With GGA-PBEsol, we obtain for dimanganese boride (Mn2B) (space group Fddd) (strained +1.2% in shear between [001] and [100]) a density of states within about 0.4 eV of the Fermi energy of 0.973 states/eV per atom, an elastic strain energy of 0.669 meV atom⁻¹ and a stress in shear of 2.096 GPa. With TM, we obtain for antimony pentoxide (Sb2O5) (space group Pbam) a density of states within about 0.4 eV of the Fermi energy of 0.093 states/eV per atom and an energy per atom referenced to the C2/c structure of 83.86 meV atom⁻¹. With GGA-PBEsol, we obtain for AlZn5Ag2 (space group Pbam) (under biaxial strain of +1% in the (010) plane) a density of states within about 0.4 eV of the Fermi energy of 0.303 states/eV per atom and a mean in-plane stress σ∥ (positive = tensile) of 0.982 GPa. Calculations on Cu2Sn3ZnO6 (space group P4mm) with DFT-LDA yield a density of states within about 0.4 eV of the Fermi energy of 0.271 states/eV per atom. Calculations on Ga2Ni12VTa (space group I4/mmm) with SG4 (remark: doubtful: the average over energy may be far from the value at the Fermi level itself, and can even change the other way) yield a density of states within about 0.4 eV of the Fermi energy of 0.590 states/eV per atom. With SCAN+rVV10, we obtain for Si8Ge3C3Sn2 (space group Pm) (at 4.5 GPa) a density of states within about 0.4 eV of the Fermi energy of 0.103 states/eV per atom. With GGA-PBEsol, we obtain for Mo10B4AsP (space group I422) (ε_[100] = +2%, uniaxial) a density of states within about 0.4 eV of the Fermi energy of 0.672 states/eV per atom, an elastic strain energy of 4.830 meV atom⁻¹ and an applied uniaxial stress (σ > 0 for tension) of 5.909 GPa. With GFN1-xTB (tight binding), we obtain for TaWMo2S8 (space group Cm) (-1.2% biaxial strain in the (100) plane) a density of states within about 0.4 eV of the Fermi energy of 0.361 states/eV per atom, an elastic strain energy of 3.177 meV atom⁻¹ and a mean in-plane stress σ∥ (positive = tensile) of -2.594 GPa.